DFT results

DFT-r2SCAN gives CaCo4In6 in I-42m a net spin moment of 0.5 μ_B/atom. DFT-r2SCAN gives MnFe2CoNi2 intermetallic in #123 a net spin moment of 2.0 μ_B/atom. DFT (LDA) gives NiPt intermetallic in #156 a net spin moment of 0.5 μ_B/atom. Experimentally, NiPt (disordered, Fm-3m) has a saturation moment per atom of 0.25 μB (disordered, vibrating sample magnetometer). DFT-HSE06 predicts that a (100) slab of Fe5Rh intermetallic in #12 (4.3 Å thick) has a net spin moment of 2.9 μ_B/atom. N12 gives VIr2Te4Se2 in Cm a net spin moment of 0.2 μ_B/atom. DFT-PBEsol gives a (110) slab of TiNb2Mn3 intermetallic in #123 (4.2 Å thick) a net spin moment of 0.6 μ_B/atom. DFT-HSE06 predicts that CoPd4Al5 intermetallic in #123 has a net spin moment of 0.1 μ_B/atom. mBEEF gives RbCrSe2 (rubidium chromium selenide) in #166 a net spin moment of 0.8 μ_B/atom. DFT-HSE06 predicts that Cs4IrRhBr10 in I4/mmm has a net spin moment of 0.0 μ_B/atom. SCAN+rVV10 predicts that scheelite dysprosium vanadate has a net spin moment of 0.8 μ_B/atom. DFT-r2SCAN predicts that a (110) surface slab of ScHf3Pt2 intermetallic (film thickness ~8 Å, plane indexed on the ordered lattice, Ti replacing the outermost Sc atoms) has a net spin moment of 0.1 μ_B/atom. DFT-r2SCAN gives a (100) slab of CsCuCoS2 (cesium copper cobalt sulfide) in #119 (7.7 Å thick) (remark: doubtful) a net spin moment of 0.5 μ_B/atom. DFT-PBEsol predicts that Co2IrPtAl12 intermetallic in #6 has a net spin moment of 0.1 μ_B/atom. DFT-HSE06 gives IrCo2Ni2Al5 intermetallic in #99 a net spin moment of 0.2 μ_B/atom. DFT-r2SCAN predicts that a (11-20) slab of Ru2NiCu5 intermetallic in #156 (3.9 Å thick) has a net spin moment of 0.3 μ_B/atom. SCAN+rVV10 gives a (110) slab of Ga2V2O7 (gallium vanadium oxide) in #12 (14.6 Å thick) a net spin moment of 0.2 μ_B/atom.